DFT results

1. V15P64S [C2]: r2SCAN ΔH_f -0.38 eV atom⁻¹